Crystal & Space group & Case & Method & Remark & A$_{dip}$(⁴⁷Ti) (A∥ = A$_{iso}$ + 2A_dip) [MHz] \\
\hline
tetragonal SrTiO3 & I4/mcm & W on Ti's site, charge +1, spin 1/2, about C1 symmetry, nucleus: Ti with 6 O at 1.88 to 2.03 Å, 3.95 Å from the atom with the most spin & r2SCAN on HSE06 geometries & hardly checked against measurements for such a metal; some of the distortion may be the host's own; the orbital term is left out, and may be large; in a test radical the isotropic part was over 25% off the all-electron value & 1.21 \\
wurtzite AlN & P63mc & Si on Al's site next to Ti on Al's site, charge 0, spin 1, about C1 symmetry, nucleus: Ti with 4 N at 2.06 to 2.18 Å, part of the defect and with the most spin & r2SCAN on HSE06 geometries & transition-metal guests' couplings missed their lab check; the orbital term is left out, and may be large; in a test radical the isotropic part was over 25% off the all-electron value & -3.17 \\
orthorhombic HfO$_{2}$ (hafnia) & No. 29 & Ti atom occupying a Hf lattice site (TiHf), charge -1, spin 1/2, about C1 symmetry, nucleus: Ti with 7 O at 2.03 to 2.39 Å, part of the defect and with the most spin & PBEsol on HSE06 geometries & transition-metal guests' couplings missed their lab check; the electron may be partly the host's own; the orbital term is left out, and may be large & 15.7 \\
monoclinic zirconium dioxide & No. 14 & N–Ti complex (NO–TiZr), charge 0, spin 1/2, on the O site with 3 Zr at a mean 2.09 Å, about C1 symmetry, nucleus: Ti with 6 O at 1.86 to 2.35 Å and 1 N at 1.96 Å, part of the defect, 1.96 Å from the atom with the most spin & r2SCAN on HSE06 geometries & transition-metal guests' couplings missed their lab check; this charge is never the stable one; the orbital term is left out, and may be large; in a test radical the isotropic part was over 25% off the all-electron value & -0.36 \\
cubic BN (boron nitride) & No. 216 & Ti atom occupying a B lattice site (TiB), charge 0, spin 1/2, about D2d symmetry, nucleus: Ti with 4 N at 1.85 Å, part of the defect and with the most spin & DD-PBE0 on HSE06 geometries & transition-metal guests' couplings missed their lab check; the orbital term is left out, and may be large & 15.7 \\
HfZrO4 & Pc & Ti on Hf's site next to interstitial H, polar orthorhombic phase, Hf and Zr in alternate (001) planes, charge -2, spin 1/2, about C1 symmetry, nucleus: Ti with 7 O at 2.05 to 2.51 Å, part of the defect and with the most spin & DD-PBE0 on HSE06 geometries & transition-metal guests' couplings missed their lab check; the orbital term is left out, and may be large & 17.2 \\
rutile titanium dioxide & No. 136 & Re atom occupying a Ti lattice site (ReTi), charge 0, spin 3/2, about D2h symmetry, nucleus: Ti with 6 O at 1.93 to 1.99 Å, 3.57 Å from the atom with the most spin, mean of 4 alike & HSE & hardly checked against measurements for such a metal; the orbital term is left out, and may be large & -0.23 \\